Calculations on C on Si's site near the interface of nitrided SiO2 on the polar faces of 4H-SiC (3.9 Å into the 4H-SiC from interface 2, the C face, (000-1), of 4H-SiC against nitrided SiO2, at a site bonded to 4 C) with HSE06 (remark: one site in one model; a metastable level; this method missed its lab check) yield an ε_vert(-1 → -2) − E_VBM of 4H-SiC of 3.75 eV, a reorganization energy in the final charge state, q = -1 → -2 of 0.73 eV, an ε_vert(-2 → -1) − E_VBM of 4H-SiC of 2.02 eV, a reorganization energy in the final charge state, q = -2 → -1 of 1.00 eV and a total mass-weighted displacement, -1/-2 of 1.4 amu^½ Å.